With DFT-PBE, we obtain for B-site Ge ($\mathrm{Ge_{B}}$) in monoclinic MgSr$_{2}$B$_{2}$O$_{6}$ [C2/m] (doped with 16.7% germanium) a total spin magnetic moment of the cell of 1 Bohr magnetons and a maximum local spin moment of 0.283 Bohr magnetons.
Calculations on a neutral Ba vacancy defect ($\mathrm{Vac_{Ba}}$) (16-fold site) in orthorhombic BaK$_{2}$Si$_{4}$ [Ima2] (relative to the pure elements, supercell of 28 atoms) with RPBE (remark: doubtful: it includes the strain energy of another functional's geometry) yield a formation enthalpy of 2.4 eV.
Calculations on the (10-10) surface of Zr2CN [R-3m] (3.8 Å film) with SevenNet-0 (machine-learned potential) yield a surface energy per unit area of 2.2 J m-2.
With PET-OMat-S (machine-learned potential), we obtain for Al-site Sn ($\mathrm{Sn_{Al}}$) in rhombohedral ordered Ga$_{0.5}$Al$_{0.5}$Sb [R3m] (1-in-7 replacement) a ΔE$_{sub}$ of 0.6 eV.
Calculations on tetragonal Al$_{2}$NiRh [P4/mmm] with DFT-PBE yield an enthalpy of formation of -0.9 eV per atom.
Calculations on the (11$\bar{2}$0) facet of rhombohedral Zn$_{3}$GeO$_{4}$ [R3m] (8.5-Å-thick slab) with DFT-r2SCAN (remark: doubtful: it includes the strain energy of another functional's geometry) yield a surface energy per unit area of 0.5 J m-2.
Calculations on Na-site Pb ($\mathrm{Pb_{Na}}$) in cubic ordered Na$_{0.5}$Li$_{0.5}$BaH$_{3}$ [Fm$\bar{3}$m] (1-in-4 replacement) with DFT-PBEsol yield a ΔE$_{sub}$ of 3.6 eV.
Calculations on O-site F ($\mathrm{F_{O}}$) (next to 4 Zn) in trigonal ordered Cd$_{0.5}$Zn$_{0.5}$O [P3m1] (1-in-16 replacement) with DFT-PBEsol yield a ΔE$_{sub}$ of -0.8 eV.
With vdW-DF-C09, we obtain for an isolated sheet of rhombohedral AlGaMnSe$_{4}$ [R3m] (layer count 2) (remark: doubtful) a work function Φ of 3.6 eV.
With DFT-PBE, we obtain for La-site Sr ($\mathrm{Sr_{La}}$) in CsCl-type ZnLa [Pm$\bar{3}$m] (1-in-16 replacement) a lattice constant a of 3.771 Å, a ⟨d$_{NN}$⟩ (dopant site, 8-fold coordination) of 3.314 Å and a relative change in volume per atom of 0.614 %.
With PET-OMat-S (machine-learned potential), we obtain for monoclinic SnZr$_{2}$TiS$_{8}$ [C2/m] an enthalpy of formation of -1.1 eV per atom.
With HSE06@PBE, we obtain for a (110) film of GaAs (about 10 Å thick) a theoretical band-gap energy of 1.4 eV.
Calculations on the (010) surface of TaNbO5 [P21/m] (7.7 Å film) with DFT-PBEsol yield a surface energy per unit area of 0.7 J m-2.
Calculations on an isolated sheet of hexagonal GaS [P$\bar{6}$m2] (thickness 1 layer) with DFT (LDA) yield an average electron effective mass of 0.55 m0.
With DFT-PBE, we obtain for a neutral Ge vacancy defect ($\mathrm{Vac_{Ge}}$) in orthorhombic ordered Ge$_{0.5}$Si$_{0.5}$O$_{2}$ [Cmmm] (24-atom simulation cell, +1.6% equibiaxial strain parallel to (001), a {001} plane of the underlying tetragonal lattice) (remark: doubtful: the moment doesn't fit the electron count, so bands are partly filled on this k-mesh) a total spin magnetic moment of the cell of 3.646 Bohr magnetons and a maximum local spin moment of 0.490 Bohr magnetons.
With PBE+D3(BJ), we obtain for a neutral S-on-Sn antisite defect ($\mathrm{S_{Sn}}$) (site 3 of 3) in triclinic ordered SnS$_{1.5}$Se$_{0.5}$ [P$\bar{1}$] (24-atom host supercell) an average displacement of first-nearest-neighbor atoms away from the defect site of -0.032 Å and a largest displacement magnitude among host-lattice atoms of 0.353 Å.